DFT results

Q: What does HSE06 hybrid DFT give for a Ge3≡Ge• dangling bond near the GeO2/Ge(110) interface (0.7 Å from interface 2 on the Ge side) (remark: one site in one model; shallow levels aren't counted)?
A: The q(EF = E_VBM), Ge is 0.00 e and the stable charge state at the Ge CBM is -1 e.